Q: What does HSE06 give for a fluorine atom occupying an oxygen lattice site (FO) in monoclinic zirconium molybdate (ZrMo2O8) (C2/m, #12) (atomic position 4i: 0.39, 0, 0.63) (remark: further charges may be stable)?
A: The zero phonon line (hole capture at charge 0) is 3.56 eV, the relaxation energy (hole capture at charge 0) is 1.28 eV, the mean phonon energy (hole capture at charge 0) is 88 meV, the lower bound on the Huang Rhys factor (hole capture at charge 0) is 14.4, the classical barrier to nonradiative capture (hole capture at charge 0) is 1.02 eV and the emission peak if radiative (hole capture at charge 0) is 2.29 eV.

Task: estimate the r2SCAN with HSE06 band edges result for Sm on Cu's site in Cu3Ga3SiSe8 (P-4) (site 1a at 0 0 0) (remark: further charges may be stable).
Answer: zero phonon line (hole capture at charge 0) 1.53 eV, relaxation energy (hole capture at charge 0) 0.54 eV, mean phonon energy (hole capture at charge 0) 18 meV, lower bound on the Huang Rhys factor (hole capture at charge 0) 29.9, classical barrier to nonradiative capture (hole capture at charge 0) 0.44 eV and emission peak if radiative (hole capture at charge 0) 0.98 eV

Q: What does r2SCAN with HSE06 band edges give for a chlorine atom occupying an oxygen lattice site (Cl_O) in monoclinic calcium pyrovanadate (Ca2V2O7) (C2/m, #12) (2c site (0, 0, 0.5)) (remark: further charges may be stable)?
A: The zero phonon line (hole capture at charge 0) is 3.39 eV, the relaxation energy (hole capture at charge 0) is 1.06 eV, the mean phonon energy (hole capture at charge 0) is 67 meV, the classical barrier to nonradiative capture (hole capture at charge 0) is 1.29 eV, the emission peak if radiative (hole capture at charge 0) is 2.34 eV and the emission width at 300 K (hole capture at charge 0) is 0.68 eV.

Q: What does r2SCAN+rVV10 with HSE06 band edges give for an iron atom occupying a potassium lattice site (FeK) in monoclinic K3BAs2 (C2/c, #15) (8f site at (0.2, 0.45, 0.98))?
A: The zero phonon line (electron capture at charge +1) is 1.69 eV, the relaxation energy (electron capture at charge +1) is 0.77 eV, the mean phonon energy (electron capture at charge +1) is 19 meV, the lower bound on the Huang Rhys factor (electron capture at charge +1) is 40.2, the classical barrier to nonradiative capture (electron capture at charge +1) is 0.28 eV and the emission peak if radiative (electron capture at charge +1) is 0.93 eV.